Au3VTe4 (space group P-43m), on the lattice of Ag3VTe4 | RS-DDH | calculated E_g^dir 1.196 eV
ScGa4AlP6 (space group P3m1) | r²SCAN+rVV10+SOC | E_form -0.63 eV/atom
Sc2GaAlN4 (space group P4mm) | MACE-MPA-0 (machine-learned potential) | average volume per atom 10.5 Å^3/atom
VW2NbSi4 (space group Pmm2) | PET-OMat-S (machine-learned potential) (remark: doubtful: it relaxed to a cell whose proportions differ from the given one's by over 8%; without LO-TO splitting) | maximum zone-center phonon frequency (no LO-TO splitting) 427 cm-1